DFT results

LDA gives wurtzite-type Al0.67Sc0.33N with yttrium substituted on 8.33% of the cation sites ((0001) epitaxial film, biaxial strain of +3%, alloy modelled by one Al28Sc16Y4N48 SQS, spatially uniform P reversal passing through hexagonal BN-like layers) a ½ΔP on switching, c-axis component of 67.8 μC/cm2.

r²SCAN+rVV10 gives wurtzite GaN with Gd on 8.33% of the cation sites (stress-free, one quasi-random Ga44Gd4N48 cell, uniform polarization reversal through the layered hexagonal structure) a ½ΔP on switching, c-axis component of 127.2 μC/cm2, a mean anion displacement between the two polarization states, relative to the cations of 1.261 Å and an effective charge per anion over the polarisation reversal path of -2.98 e.

r²SCAN+rVV10 gives columnar-ordered Sc-substituted wurtzite GaN (Sc on 33.3% of cation sites, filled columns parallel to the c axis) (σ = 0, Ga32Sc16N48 cell, uniform +P → layered hexagonal → −P switching) a ½ΔP on switching, c-axis component of 116.4 μC/cm2, a mean anion displacement between the two polarization states, relative to the cations of 1.182 Å and an effective charge per anion over the polarisation reversal path of -3.01 e.

LDA predicts that wurtzite-type AlN with gadolinium substituted on 8.33% of the cation sites ((0001) epitaxial film, biaxial strain of 0%, alloy modelled by one Al44Gd4N48 SQS, spatially uniform P reversal passing through hexagonal BN-like layers) has a ½ΔP on switching, c-axis component of 128.2 μC/cm2.

LDA predicts that wurtzite-type AlN with scandium substituted on 16.7% of the cation sites ((0001) epitaxial film, biaxial strain of -3%, alloy modelled by one Al40Sc8N48 SQS, spatially uniform P reversal passing through hexagonal BN-like layers) has a ½ΔP on switching, c-axis component of 141.4 μC/cm2.

LDA gives wurtzite AlN doped with O (6.25% of anion sites), charge-compensated by cation vacancies (2.08% of cation sites) (σ = 0, Al47N45O3 cell, uniform +P → layered hexagonal → −P switching) a ½ΔP on switching, c-axis component of 131.7 μC/cm2.

r²SCAN predicts that wurtzite-type GaN with scandium substituted on 50% of the cation sites ((0001) epitaxial film, biaxial strain of +3%, alloy modelled by one Ga24Sc24N48 SQS, spatially uniform P reversal passing through hexagonal BN-like layers) has a ½ΔP on switching, c-axis component of 75.6 μC/cm2.

r²SCAN+rVV10 gives wurtzite-type AlN with scandium substituted on 27.1% of the cation sites (zero stress, single Al35Sc13N48 SQS, homogeneous polarization switching via the nonpolar h-BN-like phase) a ½ΔP on switching, c-axis component of 116.1 μC/cm2, a mean anion displacement between the two polarization states, relative to the cations of 1.091 Å and an effective charge per anion over the polarisation reversal path of -3.00 e.